As measured, bulk Y2O3 (Ia-3) has a band gap of 5.6 eV (approximate value). Calculations on the A-type yttrium oxide (0001) surface (5.8 Å film) with optB88-vdW yield a theoretical electronic band gap of 3.96 eV.